Formula & Space group & Case & Method & Remark & Binding energy to the dislocation (positive if they attract, Fermi level at mid-gap, charge -1 at the core and 0 in the bulk) [eV] \\
\hline
silicon & Fd$\bar{3}$m & Au substituting for Si at the Lomer dislocation, Burgers vector 1/2⟨110⟩, line along ⟨110⟩, glide plane (001), core structure: 5/7 ring, one defect per 15.4 Å of line & dielectric-dependent r2SCAN hybrid on r2SCAN geometries & the same calculation in r2SCAN missed its lab check; the crystal between the cell's cores is strongly sheared & 1.18 \\